First-principles data

At the r²SCAN+U level, triclinic Nb4TaNi4Sb3O24 (P-1) shows a maximum atomic magnetic moment μ_max of 1.71 μB, a spontaneous magnetization of 0.00 T and an energy change from FM to the most stable non-FM ordering of -4 meV per magnetic atom. At the the Boltzmann equation for a metal (r²SCAN, scaled by Ziman's formula, with PBEsol's spin-orbit correction) level, tetragonal W2Ta (I4/mmm) (spin-orbit: if heavy) shows a phonon contribution to the resistivity at 77 K from Ziman's formula with the r2SCAN functional and any spin-orbit coupling (SOC) correction of 0.78 micro-ohm cm. At the r²SCAN+U level, K4CaCu2O4 (P41212) shows a calculated band gap E_g of 2.5 eV. At the HSE06 level, monoclinic Zr3Y4O12 (C2/m) shows a calculated smallest direct band-gap energy E_g,dir of 4.87 eV and a calculated band gap with SOC of 4.79 eV. According to r2SCAN, the (11-2) facet of monoclinic MgSr2TeO6 (C2/m) has an E_surf of 1.4 J m⁻². According to PBEsol, the (211) facet of cubic Al2PtRh (Fm-3m) has an E_surf of 1.7 J m⁻². At the Boltzmann equation in PET-MAD, on a structure that the potential relaxed and DFT didn't level, rhombohedral SnYGeSi6O (R-3m) (temperature: 300) shows an off-diagonal fraction κ_OD/κ_L at room temperature (phonon Boltzmann transport, MLFF) of 2.57 %, a relative contribution of four-phonon processes to the scattering of heat-carrying modes at room temperature, from the Boltzmann transport equation with a machine-learned potential of 7.1 %, a MFP below which phonons contribute 50% of κ_lat at room temperature (ML potential, BTE) of 49.4 nm, a κ_ph(300 K) along a from Boltzmann transport with a machine-learned force field of 24.94 W/m·K, a MLIP-BTE κ_l ∥ b at room temperature of 24.94 W/m·K and a lattice contribution to the c-axis thermal conductivity at room temperature from Boltzmann transport theory with a machine learning potential (MLP) of 5.36 W/m·K. At the r2SCAN level, tetragonal Sc2AsSe (I41/amd) shows a calculated band gap E_g of 0.0 eV. According to r2SCAN, the (001) surface of Cu2CdSiO4 (I-42m) has an E_surf of 0.5 J m⁻². At the r2SCAN level, the (10-13) facet of trigonal Co2FeSi6 (P-3m1) shows a WF of 5.0 eV. At the r²SCAN+U level, the (10-10) surface of Ba2Sr2HgMn2O9 (P321) shows an E_surf of 0.9 J m⁻². According to HSE06, rhombohedral Rh3Ga3InAu7O14 (R3) has a calculated smallest direct band-gap energy E_g,dir of 2.26 eV and a calculated band gap with SOC of 1.59 eV. According to HSE06, cubic Sn4PtNa16Te12 (I23) has an average volume per atom of 31 A^3/atom. At the PBEsol level, the (0001) facet of rhombohedral Be3Ni4Si2 (R-3m) (no spin) shows an E_surf of 1.9 J m⁻². According to anisotropic Eliashberg theory in r²SCAN, tetragonal ZnZr2Mg6 (I4/mmm) (spin-orbit: if heavy) has an anisotropic Eliashberg T_c (r2SCAN, with any spin-orbit correction) of 1.6 K. According to HSE06, rhombohedral ScMgNaTeSe2 (R-3m) has a calculated band gap E_g of 1.2 eV.